DFT results

Within DFT-HSE06, In₆Ga₆As₁₁P [#38] is found to have a mean separation ⟨d⟩ between arsenic and its 4 closest neighbors of 2.564 Å.
Mo₅Ag₂ [#139] was studied in DFT-PBEsol, where its compression modulus equals 189 GPa.
Within GW (G0W0@r²SCAN), a sheet of HRhS2 [Pmn21] (2 layers) is found to have a computed band gap of 1.38 eV.
Within DFT-PBEsol, RhInBi [#216] is found to have a heat of formation of -0.22 eV/atom.
P replacing N in Th₂NBiO [#119] (site fraction 1/5) was studied in HSEsol, where its computed largest Eg near the Fermi energy equals 0.752 eV and its computed occupied-unoccupied gap equals 0.752 eV.
Mo replacing Ta in ScGe₂TaO₈ [#82] (site fraction 1/4) was studied in DFT-PBEsol, where its total spin magnetic moment of the cell equals 1 μ_B and its maximum spin magnetic moment on a single atom equals 0.625 μ_B.
Cd replacing In (site 2 of 2) in Zr₃In [#194] (site fraction 1/8) was studied in r²SCAN+SOC, where its substitution energy E_sub equals 0.84 eV.
Within DFT-PBEsol, Ti₃Si₄C₇ [#160] is found to have a computed largest Eg near the Fermi energy of 0.831 eV and a computed occupied-unoccupied gap of 0.831 eV.
Within DFT-r2SCAN, Mg replacing In in ScZr₉In₂ [#123] (site fraction 1/8) is found to have a lattice parameter a of 4.490 Å, a cell length c of 13.53 Å, a ⟨dNN⟩ (dopant site, 12-fold coordination) of 3.180 Å and an atomic volume change ΔΩ/Ω0 of 0.052 %.
Within DFT-r2SCAN, V₆Zn₂N [#123] is found to have a volume per atom of 12.4 Å3/atom.
the ReCr₂O₆(100) surface [#136] (film thickness 6.7 Å) was studied in PBEsol+U (remark: doubtful: it includes the strain energy of another functional's geometry), where its surface energy γ equals 1.73 J/m².
Within DFT-PBEsol, Sr₄Zn₃HgO₈ [#166] is found to have a heat of formation of -1.97 eV/atom.
Within DFT-r2SCAN, CaZnIn [P31m] is found to have a lattice parameter a of 7.407 Å and a cell length c of 4.537 Å.
Within DFT (LDA), a neutral Sb vacancy in Ta2NbSb [P42/mmc] (32-atom cell, from the pure elements) (remark: doubtful: it includes the strain energy of another functional's geometry) is found to have a formation enthalpy of 5.52 eV.
FeNb₂S₆ [#8] was studied in HSE06+D3, where its compression modulus equals 45 GPa.
Within DFT-r2SCAN, the Pt₂NiIn₄(10-11) surface [#166] (film thickness 3.6 Å) is found to have a density of states within about 0.2 eV of the Fermi energy of 0.403 states/eV per atom.